formula, space group, case, theory, remark, result, experimental value
La8P3NTe4, "R-3m, rhombohedral", "neutral Te monovacancy (V_Te) (site 2 of 2), supercell size: 32 atoms, reference: pure elements", r2SCAN, -, formation energy 4.2 eV, -
Li2CrCl4, "C2/c, monoclinic", "substitutional Cd impurity at the Li site (Cd_Li) (6-fold site), 1 out of 8", PBEsol+U, not the ground state, net spin moment of the cell 17 μB; largest spin moment on one atom 3.999 μB, -
Al2GaB3N6(10-10) surface, "P31m, trigonal", 8.6-Å-thick slab, LDA, doubtful: it includes the strain energy of another functional's geometry, surface energy 1.2 J/m², -
T′-La2CuO4, I4/mmm, "Ge substituting for O (6-fold site), 1 in 20", r2SCAN, -, density of states within about 0.4 eV of the Fermi level 0.142 states/eV per atom, -
strontium orthogermanate (Sr2GeO4), "Fddd, orthorhombic", "(0 1 0) surface plane, 10.4-Å-thick slab", HSE06, -, mean distance to the nearest neighbour 1.940 Å; distance between the film's outermost nuclei 9.700 Å; shortest distance between two atoms 1.748 Å, -
diindium pentatelluride (In2Te5), "C2/m, monoclinic", -, rVV10, -, formation energy -0.2 eV per atom, In2Te5 (phase not stated): formation enthalpy = -191.7 kJ/mol
VTaCSe2, "P3m1, trigonal", "two-dimensional structure, layer count 2", MS-PBEl, doubtful, work function 4.7 eV, -
K2CdPbO4, "P2/m, monoclinic", -, r2SCAN, -, bulk modulus 85 GPa, -
Hf3Ni2Ge3, "Cmcm, orthorhombic", -, HSE06, -, formation energy -0.8 eV per atom, -
Hf4TiCN4, "I4/m, tetragonal", "neutral N self-interstitial (N_i), supercell size: 30 atoms, reference: pure elements", r2SCAN, -, formation energy 2.8 eV, -
Ca6Sc2N2BiSb3, "C2, monoclinic", -, r2SCAN, doubtful: the gap is so narrow that the bands may be crossed or inverted, computed band gap 0.1 eV, -
ZrMo4(1 0 0) surface, "I4/m, tetragonal", 14.3-Å-thick slab, HSEsol, -, computed band gap 0.0 eV, -
W3Cu2Al4, "C2/m, monoclinic", -, r2SCAN, -, density of states within about 0.4 eV of the Fermi level 0.585 states/eV per atom, -
Ti8Ir2Ga(1 1 0) surface, "C2/m, monoclinic", 8.2-Å-thick slab, LDA, -, density of states within about 0.2 eV of the Fermi level 1.200 states/eV per atom, -
Nb2Au, "Fmmm, orthorhombic", -, HSE12, -, volume 17 Å³ per atom, -
Zr3CN2, "P-6m2, hexagonal", "neutral C monovacancy (V_C), periodic cell with 36 atoms", HSE06, -, density of states within about 0.4 eV of the Fermi level 0.231 states/eV per atom, -